First-principles data

HSE06's gap, shifted by Allen-Heine-Cardona theory (r2SCAN) and a learned potential's expansion (of a structure that only it relaxed) predicts that zincblende beryllium selenide in F-43m has a band gap at 300 K, with r2SCAN's phonons of 3.29 eV.